Calculated properties

Q: What does r²SCAN give for Mg2RhSn2 (C2/m, no. 12)?
A: The elastic modulus c11 is 114 GPa, the elastic modulus c12 is 46.9 GPa, the elastic modulus c13 is 54.9 GPa, the elastic modulus c22 is 74.3 GPa, the elastic modulus c23 is 54.6 GPa and the elastic modulus c33 is 73.7 GPa.